Computed values

crystal, case, functional, remark, ¹⁷O quadrupole coupling constant (C_Q) [MHz]
InGaZnO4 (amorphous), "O atom (bonded to 3 In and 1 Zn at 1.91 to 2.27 Å), defect-free, melt-quenched sample 4", HSE06 on r2SCAN geometries, such values missed their lab check; a learned potential made the glass, 2.47
amorphous InGaZnO_x (In/Ga/Zn molar ratio 3/1/2), "O atom (bonded to 2 In and 2 Zn at 1.96 to 2.18 Å), defect-free, melt-quenched sample 4", LAK on r2SCAN geometries, such values missed their lab check; a learned potential made the glass, 1.61